At the PBE+D3(BJ) level, NbWS4 [P-6m2] shows an a of 3.225 angstrom, a cell length c of 12.00 angstrom, a D_calc of 6.223 g/cm³ and a mean nearest-neighbour (NN) spacing of 2.435 angstrom.

At the PBE+D3 level, GaZn2 [I4/mmm, #139] (constrained to the GaAl2 lattice) shows a density of states within about 0.2 eV of the Fermi energy of 0.316 states/eV per atom.

According to r²SCAN, Nb3AlC2 [P63/mmc] has a second-order elastic constant C33 of 352.6 GPa, a second-order elastic constant C44 of 159.6 GPa, a Voigt-Reuss-Hill Poisson ratio ν_VRH of 0.220, a longitudinal wave velocity of the polycrystalline aggregate of 7.728 km/s, a transverse acoustic velocity v_T in polycrystalline form of 4.630 km/s and a Debye temperature Θ_D from the average sound velocity of 641.3 K.

At the PBE+D3(BJ) level, WMo2ReS8 [Pmm2, #25] (uniaxial strain ε = -1.5% along [001]) shows an atomic volume of 17 Å3/atom.

At the GGA-PBE level, ordered Hf0.4Ti0.6C [R-3m, #166] shows an atomic volume of 11 Å3/atom.

According to PBE+D3(BJ), Al4TeSe2S [P3m1, #156] has an electron effective mass of 0.45 m₀.

According to DFT-LDA, Zn4SSe2Te [Amm2] has a transverse acoustic velocity v_T in polycrystalline form of 2.363 km/s and a Debye temperature Θ_D from the average sound velocity of 279.7 K.

At the EAM (force field) level, WMo2 [Fmmm, #69] ((001) biaxial strain, ε = -0.75%) (remark: without LO-TO splitting) shows a maximum zone-center phonon frequency (no LO-TO splitting) of 256 cm-1.

At the GGA-PBE level, an ultrathin sheet of VMoTe4 (constrained to the WMoTe4 lattice) shows a mean nearest-neighbour (NN) spacing of 2.721 angstrom, a z_max − z_min of the atomic positions of 4.084 angstrom and an avg. NN distance at the V site (8 neighbors) of 2.769 angstrom.

According to r2SCAN+D3(BJ), Na6CdI8 [Fm-3m] (remark: doubtful) has a directional harmonic mean hole mass ⟨1/m_h*⟩⁻¹ of 1.446 m₀.

At the r²SCAN level, Ba2CaHf3O9 [P-3m1] shows a D_calc of 7.721 g/cm³, a mean nearest-neighbour (NN) spacing of 2.239 angstrom, an a of 5.867 angstrom, a cell length c of 7.172 angstrom and an avg. NN distance at the Hf site (6 neighbors) of 2.073 angstrom.

At the Tersoff (force field) level, ordered Ge0.25Si0.75 [P2/m, #10] ((001) biaxial strain, ε = +1.6%) shows a lowest zone-centre optic mode frequency (negative when imaginary) of 129.7 cm-1.

At the GGA-PBEsol level, Pb3Ru2S7 [C2/m] (at 1 GPa) shows a theoretical E_gap of 0.0 eV.

According to GGA-PBE, ordered Hf0.25Zr0.75O2 [Pm, #6] (+2.4% equibiaxial strain in (001), other strain components zero) (remark: doubtful) has an electron effective mass of 1.57 m₀.

At the SevenNet-0 (machine-learned potential) level, Au3Mg2 [P-3m1, #164] shows a lowest zone-centre optic mode frequency (negative when imaginary) of 43.63 cm-1.

At the GGA-PBEsol level, KB3C5 [Amm2, #38] shows a density of states within about 0.2 eV of the Fermi energy of 0.184 states/eV per atom.